First-principles data

Formula	Symmetry	Case	lab value	Functional	Remark	Result
tetragonal CaTiO3	I4/mcm	-1% biaxial strain in the (001) plane	unstrained CaTiO3 (Pnma): band gap = 3.5 eV (powder)	PBE	-	calculated band gap 2.37 eV
CdZnTe2	R3m	-	-	WC	-	calculated smallest direct gap 0.706 eV
zirconium(IV) oxide	I41/amd	with the lattice vectors of TiO2	-	rev-vdW-DF2	-	lowest optical phonon at the zone centre (negative if imaginary) -161.8 cm⁻¹
hafnium zirconate	Pban	(100) biaxial strain, ε = +1%	-	PBE	-	lattice constant a 5.088 Å; lattice constant b 5.314 Å; lattice constant c 5.159 Å; density 7.946 g/cm³; mean distance to the nearest neighbour 2.073 Å; shortest distance from Zr to its first shell of neighbours 2.078 Å
GeSSe	-	two-dimensional crystal, in-plane εxx = εyy = +2%	-	MACE-MPA-0 (machine-learned potential)	without LO-TO splitting	highest zone-center phonon frequency 292 cm-1
V2SeS	P-6m2	-	-	PBEsol	-	density of states within about 0.2 eV of the Fermi level 0.856 states/eV per atom; mean Fermi velocity 3.071 10⁵ m/s
VCoSi	Pnma	-3% biaxial strain in the (100) plane	-	LDA	-	density of states within about 0.4 eV of the Fermi level 0.708 states/eV per atom
beta-Ge3N4	P63/m	+2% biaxial strain in the (0001) plane	-	r²SCAN+D3(BJ)	doubtful	hole mass (harmonic mean over directions) 2.984 m_e